compound, space group, case, functional, remark, result
Al₂Cu₃Ti, #194, "neutral point defect v_Ti, simulation box of 48 atoms", HSE, -, density of states within about 0.4 eV of the Fermi energy 0.360 states/eV per atom
CoIrO₆Sr, #149, "neutral point defect Oᵢ, simulation box of 27 atoms", optPBE-vdW, -, density of states within about 0.4 eV of the Fermi energy 0.671 states/eV per atom; spin polarisation in the vicinity of the Fermi level 5.40 %; cell spin magnetic moment 3.154 μB; largest single-site spin moment (m_max) 0.783 μB
ordered Sn₀.₃Ge₀.₆Si₀.₁, #8, "point defect C_Ge (site 2 of 6), on 1 of 18 sublattice sites", GGA-PBEsol, -, density of states within about 0.4 eV of the Fermi energy 0.097 states/eV per atom
BaScAu, P4/nmm, "Zr substituting for Sc, 1 in 8", r²SCAN, -, density of states within about 0.4 eV of the Fermi energy 1.214 states/eV per atom
O₈Pd₃Sb, #166, "neutral point defect Hᵢ, simulation box of 24 atoms", HSE, -, density of states within about 0.4 eV of the Fermi energy 0.110 states/eV per atom
AgCu₂O₄, #15, "point defect F_O, on 1 of 16 sublattice sites", LDA, -, density of states within about 0.4 eV of the Fermi energy 0.456 states/eV per atom
Ba2Mg3AlGe4, P-4m2, -, PBEsol+D3(BJ), -, density of states within about 0.4 eV of the Fermi energy 0.203 states/eV per atom
Cu₂MgO₄, #74, "point defect N_O (next to 2 Cu and 2 Mg), 6.25% N-doped", GGA-PBEsol, -, density of states within about 0.4 eV of the Fermi energy 0.711 states/eV per atom; spin polarisation in the vicinity of the Fermi level -5.92 %; largest single-site spin moment (m_max) 0.737 μB
K₄P₂Pt, #166, -, r²SCAN, "doubtful: a missing or small moment may come from starting with too little spin, or none", density of states within about 0.4 eV of the Fermi energy 0.660 states/eV per atom
In₅MgSe₈, #119, "neutral point defect Nᵢ, simulation box of 28 atoms", r²SCAN, -, density of states within about 0.4 eV of the Fermi energy 0.135 states/eV per atom
GaPdRuZr, #119, "neutral point defect v_Ru, simulation box of 32 atoms", HSE, -, density of states within about 0.4 eV of the Fermi energy 0.307 states/eV per atom
Ni₃YZn₂, #65, "point defect Hf_Y, on 1 of 6 sublattice sites", r²SCAN+SOC, -, density of states within about 0.4 eV of the Fermi energy 0.602 states/eV per atom
AgBa₂O₃, #71, -, GGA-PBEsol, -, density of states within about 0.4 eV of the Fermi energy 0.114 states/eV per atom
CoGe₂PdTi₂, #38, "point defect Ir_Co (next to 4 Ge, 2 Pd and 6 Ti), on 1 of 6 sublattice sites", r²SCAN, -, density of states within about 0.4 eV of the Fermi energy 0.584 states/eV per atom; spin polarisation in the vicinity of the Fermi level 2.18 %; cell spin magnetic moment 7.723 μB; largest single-site spin moment (m_max) 1.460 μB
Ni₂ScSi, #194, "neutral point defect Ni_Si, simulation box of 32 atoms", r²SCAN+rVV10, -, density of states within about 0.4 eV of the Fermi energy 0.554 states/eV per atom
GeLaNi, #194, "neutral point defect v_La, simulation box of 24 atoms", LDA, -, density of states within about 0.4 eV of the Fermi energy 0.924 states/eV per atom
NbNi₂Si₂, #139, -, HISS, -, density of states within about 0.4 eV of the Fermi energy 0.290 states/eV per atom
CSiTi₃, #63, "point defect Mo_Ti (14-fold site), on 1 of 18 sublattice sites", N12, -, density of states within about 0.4 eV of the Fermi energy 0.609 states/eV per atom
CaFe2Ni3, P6/mmm, -, BEEF-vdW, -, density of states within about 0.4 eV of the Fermi energy 0.812 states/eV per atom; spin polarisation in the vicinity of the Fermi level -63.91 %; largest single-site spin moment (m_max) 2.747 μB
Ge₂Si₂TaW, #123, -, r²SCAN+SOC, -, density of states within about 0.4 eV of the Fermi energy 0.225 states/eV per atom
corundum-type Ti2O3, R-3c, "H substituting for O, 4.17% H", HSE, doubtful: the cell isn't fully relaxed, density of states within about 0.4 eV of the Fermi energy 0.088 states/eV per atom
GaPdY₂, #11, "point defect Zn_Pd, on 1 of 8 sublattice sites", r²SCAN+SOC, -, density of states within about 0.4 eV of the Fermi energy 0.674 states/eV per atom
PtRh₂, #164, "neutral point defect v_Pt, simulation box of 27 atoms", LDA, -, density of states within about 0.4 eV of the Fermi energy 1.487 states/eV per atom
BiGaGe₃Te₆, #8, "neutral point defect v_Te (site 5 of 6), simulation box of 33 atoms", r²SCAN+rVV10, -, density of states within about 0.4 eV of the Fermi energy 0.318 states/eV per atom